Computed values

When the initial uptake of (benzene)(1,3-cyclohexadiene)ruthenium after the inhibitor acetylacetone (enol) (100 Pa; a full layer wherever it stays) on bare Ru(0001) as against amorphous SiO2 with 4.1 × 10¹⁴ OH/cm² (at 10 Pa precursor) is calculated with transition-state theory on rev-vdW-DF2//r2SCAN+rVV10 (no better than guessing on published processes) (remark: this method missed its lab check on sticking probabilities; first steps on ideal surfaces, not a film's selectivity; one patch of a glass that a learned potential made; the limits are for a further step that takes 1 s or no time; the slab has a lower form; this approach missed its lab check on selectivity; uptake on Ru(0001) may be too high; uptake on SiO2 may be too low), the lower limit of log10 of the uptake-rate ratio Ru(0001)/SiO2 at 150 °C is -5.7, the lower limit of log10 of the uptake-rate ratio Ru(0001)/SiO2 at 250 °C is -4.5, the lower limit of log10 of the uptake-rate ratio Ru(0001)/SiO2 at 350 °C is -3.8, the log10(uptake rate on Ru(0001) / uptake rate on SiO2) at 150 °C, upper limit is -2.3, the log10(uptake rate on Ru(0001) / uptake rate on SiO2) at 250 °C, upper limit is 0.8 and the log10(uptake rate on Ru(0001) / uptake rate on SiO2) at 350 °C, upper limit is 2.9.